Ti3MnFe2 (P4/mmm, No. 123), external pressure of 8 GPa by DFT-HSE06 => density of states within about 0.2 eV of the Fermi level 0.229 states/eV per atom, spin polarisation near the Fermi level -41.58 %, largest spin moment on one atom 1.272 μB
La2AlTe (P4/mmm) by DFT-r2SCAN => density of states within about 0.2 eV of the Fermi level 0.818 states/eV per atom, mean Fermi velocity 3.317 10⁵ m/s, Drude plasma energy (mean over directions) 3.060 eV, Drude plasma energy (in the basal plane) 2.767 eV, Drude plasma energy (along c) 3.576 eV, resistivity times mean free path, ρλ (mean over directions) 22.05 10⁻¹⁶ Ω m²
Zr2NbRh (P4/mmm, No. 123) by SCAN => density of states within about 0.2 eV of the Fermi level 0.976 states/eV per atom, mean Fermi velocity 3.623 10⁵ m/s
Pt6CdAg3 (Pm, No. 6), biaxial ε∥ = +1.5%, (010) plane by HSE12s => density of states within about 0.2 eV of the Fermi level 0.419 states/eV per atom, mean in-plane stress, positive in tension 4.732 GPa
Al2ScZn (F-43m, No. 216) by vdW-DF3-opt2 => density of states within about 0.2 eV of the Fermi level 0.698 states/eV per atom
La2RhPd (P4/mmm, No. 123) by mBEEF => density of states within about 0.2 eV of the Fermi level 0.497 states/eV per atom
hcp cadmium metal (P6_3/mmc, No. 194), ε_[11-20] = -1.5%, uniaxial by DFT-HSE06 => density of states within about 0.2 eV of the Fermi level 0.254 states/eV per atom
MgSc3O (Pm-3m, No. 221), [110]–[001] shear strain: +1.5% by revTPSS => density of states within about 0.2 eV of the Fermi level 0.538 states/eV per atom, energy relative to the unstrained cell 0.955 meV/atom, shear stress 1.148 GPa
Mo2TaW2N5 (P3m1, No. 156) by HSEsol+SOC => density of states within about 0.2 eV of the Fermi level 0.372 states/eV per atom
La2PdCuGe2 (P-6m2), at 1.5 GPa by DFT-HSE06 => density of states within about 0.2 eV of the Fermi level 0.369 states/eV per atom
BaAgZn2 (R3m, No. 160) by PBEsol+SOC => density of states within about 0.2 eV of the Fermi level 0.591 states/eV per atom, mean Fermi velocity 5.432 10⁵ m/s
LiTcF6 (Fm-3m) by AM05 => density of states within about 0.2 eV of the Fermi level 1.749 states/eV per atom, shear modulus (Hill average) 14.60 GPa, Young's modulus (Hill average) 37.46 GPa, elastic constant C11 55.71 GPa, elastic constant C12 15.23 GPa, elastic constant C44 11.71 GPa
MgYAuGa (F-43m, No. 216) by BEEF-vdW => density of states within about 0.2 eV of the Fermi level 0.334 states/eV per atom, mean Fermi velocity 8.394 10⁵ m/s
vanadium monoboride (VB) (Pnma, No. 62) by PBEsol+SOC => density of states within about 0.2 eV of the Fermi level 0.271 states/eV per atom
WPtRu (P4/nmm, No. 129) by optB88-vdW+SOC => density of states within about 0.2 eV of the Fermi level 0.612 states/eV per atom
ZnZrNi2 (P4/mmm, No. 123) by TPSS => density of states within about 0.2 eV of the Fermi level 0.744 states/eV per atom, mean Fermi velocity 3.448 10⁵ m/s